HSE gives Fe substituting for Al in aluminium nitride (charge -1, spin 2, about Cs symmetry, nucleus: Fe with 4 N at 2.02 to 2.08 Å, part of the defect and with the most spin) (remark: transition-metal guests' couplings missed their lab check; the orbital term is left out, and may be large) a ⁵⁷Fe hyperfine principal value of smallest magnitude of -2.62 MHz, a ⁵⁷Fe hyperfine principal value of intermediate magnitude of -19.8 MHz, a largest-magnitude principal component of A(⁵⁷Fe) of -19.9 MHz and a core polarisation contribution to the ⁵⁷Fe Fermi contact coupling of -29.3 MHz.